The point defect S_Zn in cubic zinc sulfide was studied in r²SCAN with HSE06 band edges, where its unpaired electron count at charge +2 equals 0.00, its unpaired electron count at charge +1 equals 1, its unpaired electron count at charge 0 equals 0.00, its unpaired electron count at charge -1 equals 1 and its unpaired electron count at charge -2 equals 0.00.
S vacancy in LiAg2PS4 (I-42m) was studied in r²SCAN with HSE06 band edges, where its unpaired electron count at charge +2 equals 0.00, its unpaired electron count at charge +1 equals 1 and its unpaired electron count at charge 0 equals 0.00.
The point defect Li_Cd in triclinic ordered AgCd₀.₅Zn₁.₅GaS₄ (P1) was studied in r²SCAN with HSE06 band edges (remark: further charges may be stable), where its unpaired electron count at charge 0 equals 1 and its unpaired electron count at charge -1 equals 0.00.
Within r²SCAN with HSE06 band edges, the point defect Baᵢ in trigonal barium metatantalate (P3̄1m) (remark: further charges may be stable) is found to have an unpaired electron count at charge +2 of 0.00, an unpaired electron count at charge +1 of 1 and an unpaired electron count at charge 0 of 0.00.